Simulation summary

formula  functional  remark  result
glassy boron aluminum silicon oxide (Al/(B+Al+Si) = 0.33, Si/(B+Al+Si) = 0.33)  r2SCAN+rVV10  a learned potential made the glass  density 2.319 g/cm³; Young's modulus 62.596 GPa; mean coordination of the cations 3.768; mean bond length 1.610 Å; formation energy -2.862 eV/atom
glassy tantalum aluminum oxide (Al/(Ta+Al) = 0.25)  r2SCAN+rVV10  a learned potential made the glass  density 6.74 g/cm³
glassy SiAlScTiON (16.4 at.% Si, 13 at.% Al, 6.1 at.% Sc, 2.7 at.% Ti, 51.9 at.% O and 9.9 at.% N)  a learned potential  -  density 2.886 g/cm³; number density 79.609 atoms/nm³; mean coordination of the cations 4.451
glassy silicon boron phosphorus oxide (B/(Si+B+P) = 0.35, P/(Si+B+P) = 0.15)  r2SCAN+rVV10  a learned potential made the glass  electronic dielectric constant 2.19; static dielectric constant 3.99
glassy aluminum yttrium zirconium lanthanum oxide (Y/(Al+Y+Zr+La) = 0.15, Zr/(Al+Y+Zr+La) = 0.13, La/(Al+Y+Zr+La) = 0.1)  r2SCAN+rVV10  a learned potential made the glass  harmonic heat capacity (100 K) 0.202 J/(g K); harmonic heat capacity (150 K) 0.320 J/(g K); harmonic heat capacity (200 K) 0.417 J/(g K); harmonic heat capacity (250 K) 0.494 J/(g K); harmonic heat capacity (300 K) 0.553 J/(g K); harmonic heat capacity (400 K) 0.633 J/(g K)
glassy SiCaZrON (26.1 at.% Si, 9.4 at.% Ca, 5.3 at.% Zr, 33.2 at.% O and 26 at.% N)  r²SCAN  a learned potential made the glass  static dielectric constant 10.805
glassy SiB₀.₃₁₂C₁.₈₁₂ (ρ = 2.629 g/cm³)  r2SCAN+rVV10  a learned potential made the glass; this method failed its lab check; its conductivities tend to be low  Allen-Feldman thermal conductivity at 300 K 1.29 W/(m K); thermal diffusivity at 300 K 0.617 mm²/s
non-crystalline Ni-Ta-Si (29 at.% Ta and 10 at.% Si, balance Ni)  r²SCAN  a learned potential made the glass  Kubo-Greenwood resistivity at 300 K 180 μΩ cm